Calculated properties

ωB97X-D3(BJ) gives gaseous Ti(SiH3)Cl3⁻ (doublet, anion of: trichloro(silyl)titanium) a maximum Cl-Ti-Si angle of 105 deg.